| formula | method | remark | result |
|---|---|---|---|
| cubic ErSb(100)/cubic LiH(100) | r2SCAN+rVV10 | this method failed a lab check: work of separation | interfacial work of separation 0.527 J/m^2 |
| hexagonal BaTiSi3O9(0001)/tetragonal CuInSe2(101) | r2SCAN+rVV10 | - | interfacial work of separation 0.804 J/m^2; shortest film–substrate distance 2.10 Å; dipole potential step across the interface -1.04 eV |
| hexagonal ThIr5(10-10)/triclinic HfZrO4(101) [baddeleyite (-101)] | r2SCAN+rVV10 | this method failed a lab check: work of separation | interfacial work of separation 2.21 J/m^2 |
| orthorhombic ZrGe2(001)/tetragonal AgAlTe2(101) | r2SCAN+rVV10 | this method failed a lab check: work of separation | interfacial work of separation 0.844 J/m^2 |